Computed values

TiRbF4 (Cmcm, no. 63) by r2SCAN+U => energy separation to the next valence band of the same spin 0.00 eV
Y2CaGe2 (P4/mbm, no. 127) by DFT (r2SCAN) => average Bader volume of Ca 14.6 Å³, average Bader volume of Y 20.2 Å³, average Bader volume of Ge 32.6 Å³
wurtsalt ZrZnN2 by r2SCAN shifted to the HSE06 gap => refractive index in the long-wavelength limit 2.67, high-frequency dielectric constant 7.12, refractive index at a wavelength of 589 nm 2.82, long-wavelength birefringence 0.186, optical anisotropy Δn (589 nm) 0.219, Abbe value 15
SnO (stannous oxide) (Pbcm, no. 57) by r2SCAN with spin–orbit coupling => magnitude of the valence-band spin splitting 0.00 meV, valence-band linear Rashba/Dresselhaus spin-splitting coefficient 0.00 eV Å, CB spin splitting 0.00 meV, linear spin-splitting coefficient of the conduction band 0.00 eV Å
BeCs2SiS4 (Fddd, no. 70) by r2SCAN+rVV10 shifted to the HSE06 gap => refractive index along the a axis at 589 nm 2.04, b-axis refractive index at 589 nm 1.96, refractive index nc at 589 nm 1.95
CoBa2F6 (C2/m, no. 12) by r2SCAN+U => E_hull 62 meV per atom, D_calc 5.30 g/cm³
Pd2Rh2Hf3 (C2/m, no. 12) by DFT (r2SCAN) => interband contribution to ε2 at 3 eV 18, interband contribution to ε2 at 5 eV 14
Zr2Se2S (C2/c, no. 15) by DFT (r2SCAN) => λ_dip (reflectance) 560 nm, reflectivity at the bottom of the spectral dip 27 %
ZnPt6Mg5 (Immm, no. 71) by DFT (r2SCAN) => Pt 5d orbital occupancy per atom 9.4, EF-referenced center of mass of the occupied Pt 5d partial DOS -3.35 eV, Zn 3d orbital occupancy per atom 10, EF-referenced center of mass of the occupied Zn 3d partial DOS -7.33 eV
FeMo5 (Cmmm, no. 65) by DFT (r2SCAN) => plasma frequency ωp 4.76 eV, Fermi-surface rms average of vF 4.47 ×10⁵ m/s, ρλ 10.9 ×10⁻¹⁶ Ω m², smallest intraband plasma frequency 3.09 eV, maximum plasma energy ħω_p 5.50 eV, electrical resistivity times electron mean free path (ρ·λ) for transport along the best axis 8.01 ×10⁻¹⁶ Ω m²
W2(PO4)3 (R-3) by r2SCAN+U => Curie–Weiss temperature 8.9 K
Bi2YbCaRb2 (P-4m2, no. 115) by r2SCAN+rVV10 => bulk modulus B 19 GPa
Li2GeS3 (Cmc21) by DFT (r2SCAN) => nearest-neighbour Ge–S distance 2.16 Å, nearest-neighbour Li–S distance 2.41 Å
RbClF4 (C2/c, no. 15) by r2SCAN with spin–orbit coupling => r²SCAN energy gap with spin-orbit interaction 4.11 eV
C17H13Cl2NO4 (P-1, no. 2) by r2SCAN+rVV10 => nearest-neighbour H–O distance 1.01 Å, nearest-neighbour C–H distance 1.08 Å, nearest-neighbour C–O distance 1.22 Å, nearest-neighbour C–N distance 1.34 Å, closest C–C contact distance 1.35 Å, nearest-neighbour C–Cl distance 1.73 Å
Tl2InI3 (Immm) by r2SCAN+rVV10 => hole mass along the b-axis 0.29 mₑ, effective mass of holes in the c direction 0.47 mₑ, hole effective mass along the a axis 0.47 mₑ